| compound | symmetry | experimental value | method | remark | E_form [eV per atom] |
|---|---|---|---|---|---|
| trigonal titanium dibromide (TiBr2) | P-3m1, No. 164 | formation enthalpy -402 kJ/mol, or -1.389 eV/atom (298.15 K) | revTPSS | it relaxed far from the starting structure | -1.16 |